shorted metal-ferroelectric-metal structure of Pca2_1 Hf0.5Zr0.5O2(001) with Mo(110) as top and bottom electrodes, 8 cation planes thick, ordered alloy, bcc Mo strained to fit the film, abrupt single-domain model, polarization counted from cubic fluorite, with Nb in place of all the outermost cations and 1/2 O added for each outermost cation at its top interface, polarized away from the top interface by LDA on r²SCAN+rVV10 geometries (remark: not checked against measurements) -> change in the top electron barrier on going from the stoichiometric to the off-stoichiometric interface 0.44 eV